First-principles data

SG4 gives S4 Sb3 [P6_3/m] an atomic volume of 23.6 Å^3/atom.